HSE06 ΔSCF on r²SCAN geometries predicts that Tc on In's site in zinc-blende InP (space group F-43m) (charge 0, atom: P with 1 Tc at 2.30 Å and 3 In at 2.60 Å, 2.3 Å from the defect) (remark: such values missed their lab check, which had only other elements; one k-point can split like atoms by about 0.3 eV) has a P 2p BE shift vs. pristine crystal of 0.11 eV. HSE06 ΔSCF on r²SCAN geometries predicts that the vacancy–Mg complex (V_P–Mg_Ga) in zinc-blende GaP (charge 0, atom: P with 3 Ga at 2.33 to 2.34 Å and 1 Mg at 2.49 Å, 2.5 Å from the defect) (remark: such values missed their lab check, which had only other elements; one k-point can split like atoms by about 0.3 eV) has a P 2p BE shift vs. pristine crystal of -0.58 eV.